Computed values

According to r2SCAN, monoclinic NaSbS2 (C2/c) has a shear modulus of elasticity of 16 GPa and an elastic modulus (E) of 40 GPa.
According to r2SCAN, Cu7Ni4O14Ti2V (C2/m) has a K_0 of 157 GPa.
At the r2SCAN+rVV10 level, CsInO2 (Pbca) shows a shear modulus of elasticity of 18 GPa and an elastic modulus (E) of 49 GPa.
At the r2SCAN level, an ordered LuInTe1.5Se0.5(0001) slab (R3m) shows a specific surface energy of 0.13 J m-2.